DFT results

formula & symmetry & theory & result \\
\hline
HfTaMo & I4mm & DFT (r2SCAN) & absolute value of eQV_zz/h at the tantalum nucleus 855 MHz; highest pure quadrupole resonance frequency of tantalum 183 MHz; main component V$_{zz}$ of the EFG tensor at Mo 4.19 ×10²¹ V/m²; η$_Q$(Mo) 0.00; absolute value of eQV_zz/h at the molybdenum nucleus 2.23 MHz; highest pure quadrupole resonance frequency of molybdenum 0.669 MHz \\
As2 Cd1 Cs2 K2 & R-3m, no. 166 & r2SCAN+rVV10 & absolute value of eQV_zz/h at the potassium nucleus 4.52 MHz; highest pure quadrupole resonance frequency of potassium 2.26 MHz; main component V$_{zz}$ of the EFG tensor at Cd -29.9 ×10²¹ V/m²; η$_Q$(Cd) 0.00; main component V$_{zz}$ of the EFG tensor at As 10.1 ×10²¹ V/m²; η$_Q$(As) 0.00 \\
K1 Li2 P1 Se4 & I-42m, no. 121 & r2SCAN+rVV10 & absolute value of eQV_zz/h at the lithium nucleus 0.125 MHz; highest pure quadrupole resonance frequency of lithium 0.063 MHz; main component V$_{zz}$ of the EFG tensor at P 0.11 ×10²¹ V/m²; η$_Q$(P) 0.00; main component V$_{zz}$ of the EFG tensor at Se 48.4 ×10²¹ V/m²; η$_Q$(Se) 0.11 \\
Rh2 Sr1 Zr1 & P4/mmm, no. 123 & DFT (r2SCAN) & absolute value of eQV_zz/h at the zirconium nucleus 5.52 MHz; highest pure quadrupole resonance frequency of zirconium 1.66 MHz; main component V$_{zz}$ of the EFG tensor at Rh -0.64 ×10²¹ V/m²; η$_Q$(Rh) 0.00 \\